DFT results

HSE06 on r2SCAN+rVV10 geometries gives dual cation-doped m-HfO₂ (P21/c) with Y on 6.25% and Si on 3.12% of cation sites and charge-compensating vacancies on 1.56% of O sites (unstressed, disorder represented by a single Hf₂₉Y₂SiO₆₃ quasirandom cell) (remark: not checked against measurements) an energy relative to the polar orthorhombic Pca2_1 phase of -59.0 meV per formula unit. r2SCAN-D4//ωB97X-D3(BJ) gives the gas-phase ion-pair formation e⁻ + TiF2Cl2 → TiF2Cl⁺ + Cl⁻ + e⁻ (remark: not checked against measurements) a thermodynamic energy threshold E_thr at 0 K of 9.64 eV. a collision-limit estimate on ωB97M-V//PBE0-D3(BJ) predicts that the gas-phase reaction Cr(CO)5(CNMe) → Cr(CO)4(CNMe) + CO (CNMe: methyl isocyanide) (remark: not checked against measurements) has a log10 of an upper bound on the high-pressure rate constant in s⁻¹ at 200 °C of 1.9, a log10 of an upper bound on the high-pressure rate constant in s⁻¹ at 300 °C of 5.0 and a log10 of an upper bound on the high-pressure rate constant in s⁻¹ at 400 °C of 7.1. ωB97X-D3(BJ) predicts that gaseous NbOBr3 (name: tribromooxoniobium) has a ZPE of 0.169 eV, a lowest harmonic vibrational frequency of 69 cm^-1 and a highest harmonic vibrational frequency of 1089 cm^-1. transition-state theory on r2SCAN+rVV10 predicts that the reaction O-H* + Ru(EtCp)2 → O-Ru(EtCp)* + EtCpH (Ru(EtCp)2 = bis(ethylcyclopentadienyl)ruthenium) at a full inhibitor layer of butyl(dimethylamino)dimethylsilane (bound by SiMe2(nBu)(NMe2) + H* → SiC6H15* + C2H7N; 2.1 per nm²), less one molecule per cell, on amorphous SiO₂ with 4.1×10¹⁴ OH/cm² (lateral cell area 1.45 nm², under 10 Pa of gas) (remark: not checked against measurements; one patch of a glass that a learned potential made; the separated products may be too high; the slab has a lower form; with estimated vibrations) has a −kB d ln k_des/d(1/T) of the gaseous product at 250 °C of 1.33 eV, a log10 of the pre-exponential of the product desorption step in s⁻¹ at 250 °C of 16.9 and a lg(k_des/s⁻¹) for gaseous product desorption, T = 250 °C of 4.0. RPBE//rev-vdW-DF2 predicts that the reaction CH₃C(CH₂)O* + O* → CH₂C(CH₂)O* + OH* on the Ru(101̄5) surface (remark: the barrier may be too low, as DFT didn't follow the whole path) has a reaction barrier referenced to the separately adsorbed reactants of 1.57 eV. scalar-relativistic CCSD(T) gives an isolated pair of neutral B and Cu atoms (lowest electronic state found, spin-unrestricted) (remark: unlike r2SCAN's) a net unpaired electron count at an internuclear distance of 1.2 Å of 0.00, a net unpaired electron count at an internuclear distance of 1.3 Å of 0.00 and a net unpaired electron count at an internuclear distance of 1.4 Å of 0.00. HSE06 on r2SCAN geometries gives an O atom (bonded to 2 In and 2 Zn at 1.94 to 2.36 Å) in low-density non-crystalline InGaZnO₄ (mass density 5.53 g/cm³) (defect-free, melt-quenched sample 8) (remark: such values missed their lab check; a learned potential made the glass) a C_Q(¹⁷O) of 1.30 MHz.